Computed values

tetragonal Hf₀.₅Zr₀.₅O₂:Y,P (P42/nmc, 6.25% Y and 6.25% P relative to all cations), zero external stress, random alloy modelled by one Hf₁₄Zr₁₄Y₂P₂O₆₄ SQS by r²SCAN+rVV10 (remark: the tetragonal cell is distorted, and is tetragonal only on average) → volume per cation site 33.63 Å³
reaction MoO₂F₂* + Si* → MoO₂F* + SiF* on Mo(110) precovered with 10.7 Si per nm², in-plane cell area 1.12 nm² by rev-vdW-DF2 (remark: the surface itself rearranges) → Mo-F distance in the transition state (breaking bond) 2.01 Å, F-Si distance in the transition state (forming bond) 2.30 Å, magnitude of the transition state's imaginary frequency (rigid slab) 114 cm-1, net Bader charge on the adsorbate in the transition state -1.86 e, zero-point correction to the forward barrier -0.01 eV
VN in P-6m2, Be on V's site, rich limits set by the pure elements or spontaneous vacancies, ignoring other compounds by optB86b-vdW on r²SCAN geometries (remark: not checked against measurements; a structure wasn't relaxed in its final electronic state) → solution energy (V-rich, Be from bulk Be) 3.51 eV, solution energy (N-rich, Be from bulk Be) 0.77 eV
tetragonal ZrO₂:Sr,Ta (P42/nmc, 6.25% Sr and 12.5% Ta relative to all cations), zero external stress, random alloy modelled by one Zr₂₆Ta₄Sr₂O₆₄ SQS by r²SCAN+rVV10 (remark: the tetragonal cell is distorted, and is tetragonal only on average) → mean Bader charge of Ta 3.02 e, mean Bader charge of Zr 2.69 e, mean Bader charge of Sr 1.60 e, mean Bader charge of O -1.33 e
the aqueous cleavage of the Si-N bond of Si(NH2)F2-N(SiH3)2 (a cluster model of silicon nitride) by F⁻, 3 further explicit waters, etchant at 1 mol/L, a second alternative to the lowest path found, associative path by ωB97M-V/SMD//B3LYP-D4 (remark: this method missed its lab check; ωB97M-V's Si-N barriers are far below those from measured etch rates) → Gibbs energy barrier at 25 °C (largest rise from the reactants or any minimum reached first) 71.2 kJ/mol
am-InGaZnO₄, O atom (bonded to 1 In, 1 Ga and 1 Zn; 2.84 Å from the defect) at an O vacancy with one H 3.5 Å away (charge -1; as H on metal; the missing O was bonded to 3 In and 1 Zn; the metals nearest to the vacant site are Zn at 1.5 Å, Zn at 1.7 Å, Zn at 1.8 Å, Zn at 2.4 Å and Zn at 3.2 Å) by HSE06 on r²SCAN geometries (remark: such values missed their lab check; a learned potential made the glass; metals trap two of the electrons, and in HSE06 such forms are almost never as stable as charge +1; includes a lasting rearrangement of the glass) → quadrupole coupling C_Q of ¹⁷O -3.79 MHz
HfZrO4 in Pc, C on O's site next to Mg on Hf's site, an ordered alloy, in its lowest form at each charge by DFT-HSE06 (remark: the supercell may bias an open shell's anisotropy; a charge isn't stable at this strain; not checked against measurements) → transition level above the valence band top at +2% biaxial strain in the (001) plane (-1/-2) 3.582 eV
amorphous In-Zn oxide (In:Zn = 1:2), Zn atom (bonded to 4 O; 2.48 Å from the defect) at interstitial H (charge -1; as a hydroxyl; nearest metals Zn at 2.2 Å, Zn at 2.4 Å, Zn at 2.5 Å, Zn at 2.5 Å and Zn at 2.6 Å) by DFT-r2SCAN (remark: not checked against measurements; a learned potential made the glass; it may ionize in a larger cell; metals trap two of the electrons, and in HSE06 such forms are almost never as stable as charge +1; includes a lasting rearrangement of the glass; without the cell's charged background, about 0.2 eV higher per unit of positive charge; with the core hole its sign may differ) → initial-state Zn 1s binding-energy shift (relative to its element's mean in the defect-free film) 0.08 eV, initial-state Zn 1s binding-energy shift (relative to the same atom without the defect) 0.13 eV
bare bixbyite In2O3(111), Cl atom (in Cl3Hf; bonded to Hf, and to In of the surface; one of 2 alike) of reacted HfCl4 (split into Cl3Hf (on In and O) and Cl (on In)), coverage 0.56 per nm² by HSE06 ΔSCF on r²SCAN+rVV10 geometries (remark: not checked against measurements; other products may be lower) → core-level Cl 2p3/2 binding-energy shift (relative to Cl bonded to Hf in gaseous HfCl4) -2.34 eV
ZnO (zinc oxide), Ag_Zn-Al_Zn, C1-symmetric defect with net charge 0 by DFT-r2SCAN → mean distance from Al to 4 O neighbours (for the defect's Al) 1.782 Å, net spin moment 0 μB
clean monoclinic ZrO₂(-111) surface, N atom (bonded to 2 C and Ti; one of 2 alike) of intact adsorbed Ti(NMe2)4, adsorbed at a surface density of 0.75 × 10¹⁴ per cm² by r²SCAN on r²SCAN+rVV10 geometries → Bader charge of N (ground state) -1.22 e, Bader charge of N (with the core hole, counting its charge) -1.18 e, adsorbate's gain of Bader electrons with the core hole (which overstates the charge transfer) 0.22, range of the initial-state N 1s shifts over the like atoms (highest less lowest) 0.27 eV
amorphous In-Ga-O with In:Ga = 1:1, Ga atom (neighbours O at 1.83, 1.86, 1.87 and 1.90 Å; nearest metal In at 3.12 Å; 5.82 Å from the defect) at an O vacancy holding one H (charge 0; as H on metal; the missing O was bonded to 1 In and 2 Ga; nearest metals Ga at 1.8 Å, In at 2.1 Å, Ga at 2.8 Å, In at 3.5 Å and Ga at 3.7 Å) by DFT-r2SCAN (remark: a learned potential made the glass; it may ionize in a larger cell; this form is never the stable one in HSE06) → net s spin on the atom (in its PAW sphere) 0.006 electrons, net p spin on the atom (in its PAW sphere) 0.003 electrons, net d spin on the atom (in its PAW sphere) 0.000 electrons
GaSb (gallium antimonide), Hᵢ, charge state -1, free-carrier scattering neglected, defect concentration 1 × 10²⁰ cm⁻³ by r²SCAN + T-matrix and Boltzmann transport (remark: this method missed its lab check on dopants that give free carriers; the defect's scattering is probably a little low) → reduction of the lattice thermal conductivity at 300 K 50 %, added thermal resistivity at 300 K 28 m K/kW
h-boron nitride, N_B-N_B, at the measured lattice, charge -1, spin 1/2, about C1 symmetry, nucleus: B with 3 N at 1.46 to 1.49 Å, 2.5 Å from the atom with the most spin by r²SCAN on HSE06 geometries (remark: a lower, rearranged state exists) → quadrupole coupling eQVzz/h of ¹¹B 2.92 MHz, net spin on the atom (in its Voronoi cell) 0.016 electrons
Au(111) + 13.7 Cl/nm² (adsorbed on the bare surface), removal of one surface atom as AuCl2(g), surface area of 0.87 nm² per cell by rev-vdW-DF2//r²SCAN+rVV10 (remark: not checked against measurements; a rebuilt layer, which a real surface needn't reach; an upper bound) → removal energy (at the easiest site found, with any ligands taken from the surface) 1.70 eV
RuO2 in P42/mnm, N migration by the interstitial mechanism, at rest N takes a site of O and pushes that atom out, under 1 bar each of NH3 and H2, as if the solution stayed dilute and no compound formed by r²SCAN+rVV10 + harmonic transition-state theory on rescaled r²SCAN geometries and vibrations (remark: not checked against measurements; run without spin, though r2SCAN would give the crystal moments) → log10 of the permeability in atoms/(m s) (100 °C) -54.6, log10 of the permeability in atoms/(m s) (400 °C) -19.5, log10 of the permeability in atoms/(m s) (800 °C) -3.0
amorphous Ga-Zn-O with Ga:Zn = 5:1, O atom (bonded to 2 Ga and 1 Zn; 2.76 Å from the defect) at an O vacancy with one H 2.8 Å away (charge -1; as H on metal; the missing O was bonded to 3 Ga; the metals nearest to the vacant site are Ga at 1.5 Å, Ga at 1.6 Å, Ga at 2.3 Å, Ga at 2.9 Å and Ga at 3.1 Å) by HSE06 on r²SCAN geometries (remark: such values missed their lab check; a learned potential made the glass; metals trap two of the electrons) → quadrupole coupling C_Q of ¹⁷O 5.98 MHz
H2O2 adsorbed on Si(111), with one Cl on each top Si atom, coverage 0.87 per nm², reacted: split into OH2 (unbound) and O (on Si), 1 O-O and 1 O-H bonds opened and 1 O-H bond formed by ωB97M-V//r²SCAN+rVV10 (remark: not checked against measurements; other products may be lower) → reactive adsorption energy from the gas (negative if exothermic) -4.52 eV
amorphous In-Zn oxide (In:Zn = 5:1), In atom (bonded to 5 O; 3.31 Å from the defect) at interstitial H (charge +1; as a hydroxyl; nearest metals In at 2.6 Å, In at 2.8 Å, In at 2.9 Å, In at 2.9 Å and In at 3.1 Å) by LAK on r²SCAN geometries (remark: such values missed their lab check, which had only other elements; a learned potential made the glass) → quadrupole coupling C_Q of ¹¹⁵In 99 MHz
Ta on one Si site 0.3 Å below the Si-terminated C49-TiSi₂(021) surface, lattice parameters a < c < b by RPBE on rescaled rev-vdW-DF2 geometries (remark: the same calculation in rev-vdW-DF2 missed its lab check on pure metals; the real surface would probably be partly covered by its own adatoms) → substitution energy (Ta taken from solid Ta, Si returned to solid Si) 1.89 eV, segregation energy (from the like site 5.1 Å deep, negative if this site is favored) -0.26 eV
YAG (YAG), vanadium substitutional on yttrium by DFT-r2SCAN → Bader charge of the V atom (defect charge +2) 2.35 e, Bader charge of the V atom (defect charge +1) 2.18 e, Bader charge of the V atom (defect charge 0) 1.94 e, Bader charge of the V atom (defect charge -1) 1.52 e
H-terminated Ge(111) with one H per top-layer Ge atom, etch step (*Ge)SiBr3 + H(g) → *Ge• + SiHBr3(g) (H• breaking the last Si-Ge back bond, from the Si side), surface area of 1.25 nm² per cell by RPBE//r²SCAN+rVV10 (remark: not checked against measurements) → reaction energy (from the separated reactants to the separated products) -1.81 eV, reaction energy (from the separated reactants to the adsorbed products, before desorption) -1.57 eV, desorption energy of the gaseous product -0.24 eV
the reaction MoI4* → MoI3* + I* on Si-terminated tetragonal MoSi2(112) precovered with 8.1 Cl per nm², 1.24 nm² cell by optB88-vdW//rev-vdW-DF2 (remark: the same calculation in rev-vdW-DF2 missed its lab check on clean surfaces' barriers; the layer has a lower arrangement that the search missed; the surface itself rearranges; the layer rearranges into a higher form than its reference, and a lower one may exist; may include a further rebuilding of the surface; no saddle, and the path may rise further) → energy of the proposed path's top relative to the gas-phase reactant 1.28 eV
GaN (gallium nitride), Ptᵢ, charge +1, spin 1/2, about C1 symmetry, nucleus: Ga with 4 N at 1.89 to 2.05 Å and 1 Pt at 2.48 Å, 2.48 Å from the atom with the most spin by r²SCAN on HSE06 geometries (remark: the isotropic part lacks core polarization; in a test radical the isotropic part was over 25% off the all-electron value) → isotropic ⁶⁹Ga hyperfine coupling a -95.3 MHz, axial ⁶⁹Ga hyperfine coupling b (A∥ = a + 2b) -2.73 MHz